DFT results

Within hybrid DFT (HSE06), a defect pair of hafnium-site yttrium and hafnium-site zirconium in o-hafnia (Pca21) is found to have a net spin moment (charge +1) of 2 μB, a net spin moment (charge 0) of 1 μB and a net spin moment (charge -1) of 0 μB.